Computed values

compound	case	functional	remark	quadrupole coupling C_Q of ⁷¹Ga [MHz]
Ga-Zn-O in the amorphous phase (Ga:Zn at. ratio 5:1)	Ga atom (bonded to 5 O; 3.51 Å from the defect) at an O vacancy holding one H (charge +1; as H on metal; the missing O was bonded to 3 Ga; nearest metals Ga at 1.9 Å, Ga at 2.0 Å, Ga at 2.3 Å, Ga at 3.4 Å and Ga at 3.4 Å)	LAK on r²SCAN geometries	such values missed their lab check; a learned potential made the glass	18.8